{"compound": "the gas-phase dissociative ionization e⁻ + CFI2 → CFI + I⁺ + 2 e⁻", "method": "PBE0-D3(BJ)//ωB97X-D3(BJ)", "remark": "not checked against measurements", "thermodynamic energy threshold E_thr at 0 K [eV]": 12.04}
{"compound": "NH2 on F/Ir(111) at an F precoverage of 7.8 atoms/nm²", "system": "lateral cell area: 1.03 nm²", "method": "RPBE//rev-vdW-DF2", "remark": "the same calculation in rev-vdW-DF2 missed its lab check on clean surfaces", "formation energy (reference species: NH3(g), H2(g)) [eV]": -0.39, "change in adsorption energy relative to the clean surface (positive = weaker binding) [eV]": -0.47}
{"compound": "TiO2 (anatase, 8 f.u.) with La on 2 of the Ti sites and Cl on 2 of the O sites", "system": "most stable ordering identified (P-1), optimized at zero stress, undistorted anatase axes labeled so that a ≤ b", "method": "PBEsol", "remark": "the same calculation in r2SCAN+rVV10 missed its lab check; the anatase cell is probably only metastable; the anatase cell is partly reconstructed", "soft-mode wavenumber along a [cm⁻¹]": 220, "soft TO mode frequency for E ∥ b [cm⁻¹]": 114, "frequency of the c-polarised soft phonon [cm⁻¹]": 98, "proportion of the ionic dielectric response along a arising from the soft phonon": 0.29, "soft-mode fraction of the ionic dielectric tensor component ε_ion,bb": 0.11, "fractional soft-mode contribution to ε_ion along c": 0.13}
{"compound": "reaction Ta(N(CH3)2)N* → Ta(N(CH3)2)* + N* on N-terminated ε-TaN(10-11)", "method": "optB88-vdW//rev-vdW-DF2", "remark": "the same calculation in rev-vdW-DF2 missed its lab check; the saddle has no imaginary mode on a rigid slab", "activation energy from the adsorbed reactant [eV]": 1.34}
{"compound": "rearranged form of amorphous SiO2 with OH, after replacing 4.1 OH per nm² by Cl", "system": "reaction OH(surface) + 1/2 Cl2(g) → Cl(surface) + 1/2 O2(g) + 1/2 H2(g), 1.45 nm² cell", "method": "RPBE//r2SCAN+rVV10", "remark": "not checked against measurements; a rebuilt layer, which a real surface needn't reach; one patch of a glass that a learned potential made", "mean reaction energy between zero coverage and this coverage [eV]": 1.67}
{"compound": "MoS2 monolayer covered by a parallel-oriented WS2 monolayer in AbA CaC registry", "system": "bottom-up stacking notation, uppercase anions, strained into a commensurate 1×1 cell", "method": "rev-vdW-DF2", "remark": "not checked against measurements", "absolute VBM position (referenced to the vacuum above) [eV]": -5.580, "E_CBM − E_vac (top side) [eV]": -4.333}
{"compound": "amorphous WO3 with 4.1 OH per nm² (a model of tungsten's native oxide)", "system": "reaction O-[C5H13O2Si]* + Ru(EtCp)2 → O-Ru(EtCp)* + [C5H13O2Si]EtCp (Ru(EtCp)2 = bis(ethylcyclopentadienyl)ruthenium) at a full inhibitor layer of trimethoxy(propyl)silane (bound by Si(nPr)(OMe)3 + H* → SiC5H13O2* + CH4O; 2.0 per nm²), less one molecule per cell,, 1.46 nm² cell", "method": "optB88-vdW//r2SCAN+rVV10", "remark": "not checked against measurements; from a constrained structure, not a true saddle; one patch of a glass that a learned potential made", "saddle-point energy relative to the isolated reactants [eV]": 3.93, "E_a from the adsorbed state [eV]": 5.32}
{"compound": "gaseous IrBr(CO)⁺", "system": "cation of: bromo(carbonyl)iridium", "method": "ωB97M-V//ωB97X-D3(BJ)", "ground-state spin multiplicity (2S + 1)": 2}
{"compound": "the aqueous cleavage of the Si-O bond of Si(CH3)3-OSi(OH)3 (a cluster model of a silylated oxide or low-k film) by HCl", "system": "3 further explicit waters, etchant at 1 mol/L, its parts already together, direct path with no adduct", "method": "PBE0-D3(BJ)/SMD//B3LYP-D4", "remark": "this method missed its lab check", "overall free-energy barrier ΔG‡ (25 °C, largest climb from the reactants or any earlier minimum) [kJ/mol]": 104.9, "common logarithm of the transition-state theory (TST) rate per bond per second with 1 molar pre-associated etchant at 25 °C": -5.6}
{"compound": "monoclinic HfO2", "space_group": "P21/c", "system": "Mg on Hf's site next to interstitial Cu, in its lowest form at each charge", "method": "r2SCAN", "remark": "not checked against measurements", "ε(0/+) − E_v [eV]": 0.82, "pressure coefficient of the (+1/0) charge transition level with respect to the valence band edge [meV/GPa]": 2, "pressure dependence of the (+1/0) level depth below E_C, d(E_C − E_T)/dP [meV/GPa]": 3}
{"compound": "the aqueous oxidation of the Si-Si bond of Si(SiH3)2(OH)-SiH3 (a cluster model of silicon) by H2O2", "system": "no further explicit waters, etchant at 1 mol/L, one-step oxidation", "method": "LC-ωPBE-D3(BJ)/SMD//B3LYP-D4", "remark": "this method missed its lab check; the change with temperature is unreliable; a closed shell was kept, though an open one is lower", "log10 of the per-bond transition state theory rate in s⁻¹ at 80 °C in 1 M etchant": -15.0}
{"compound": "hydroxylated monoclinic ZrO2(-111), with 4.5 bridging OH per nm²", "system": "tricarbonyl(trimethylenemethane)ruthenium adsorbed on a full inhibitor layer of butanethiol (bound by BuSH + OH* → C4H9S* + H2O; 3.0 per nm²), less one molecule per cell,, 1.33 nm² cell", "method": "r2SCAN+rVV10", "remark": "not checked against measurements", "adsorption energy of the intact molecule, negative when bound [eV]": -0.96}
{"compound": "ceria (CeO2)", "system": "H at an interstitial site", "method": "r2SCAN with HSE06 band edges + a polaron self-interaction correction", "remark": "a charge may not be stable; such peaks were too low in GaN; not checked against measurements", "luminescence peak if a centre of charge 0 captures a hole radiatively [eV]": 2.60}
{"compound": "amorphous In-Ga-Zn-O (In:Ga:Zn = 1:1:4)", "system": "H atom (neighbours Zn at 1.57 Å (which has 3 O), In at 1.95 Å (4 O); nearest O at 2.34 and 2.54 Å) at an O vacancy holding one H (charge 0; as H on metal; the missing O was bonded to 2 In and 2 Zn; nearest metals In at 1.9 Å, In at 2.2 Å, Zn at 2.3 Å, Zn at 2.5 Å and In at 3.5 Å)", "method": "HSE06 on r2SCAN geometries", "remark": "a learned potential made the glass; it may ionize in a larger cell; this form is never the stable one in HSE06", "s-orbital spin population in the atom's PAW sphere [electrons]": 0.001}
{"compound": "4H-SiC", "space_group": "P63mc", "system": "Al-on-Si substitution, 4H polytype, charge 0, spin 1/2, on the hexagonal site of Si, about C1 symmetry, nucleus: Si with 4 C at 1.86 to 1.90 Å, 1.86 Å from the atom with the most spin", "method": "DD-PBE0 on HSE06 geometries", "remark": "the cell is far too small for this state; sensitive to the k-mesh", "N↑ − N↓ in the atom's Voronoi cell [electrons]": 0.004}
{"compound": "product complex of the gas-phase reaction Hf(CH3)2Cp2 + SiH(OSiH3)3 → HfH(CH3)2Cp + Si(OSiH3)3(cyclo[CHCHCHCHCH])", "system": "singlet; second reactant: a molecular model of a hydride; surface modeled: silica", "method": "r2SCAN-D4//ωB97X-D3(BJ)", "remark": "not checked against measurements", "relative enthalpy at 298 K (vs. separated reactants) [kJ/mol]": 111.0}